Calculations on GeSi$_{11}$ (space group Cm) (-2.4% biaxial strain in (001), no Poisson relaxation) with r2SCAN meta-GGA (remark: doubtful) yield an E$_{strain}$ of 17.98 meV atom⁻¹.

Calculations on AlGaAsSb (space group P3m1) with PET-OMat-S (machine-learned potential) (remark: without LO-TO splitting) yield a highest optical phonon frequency at Γ of 312 1/cm.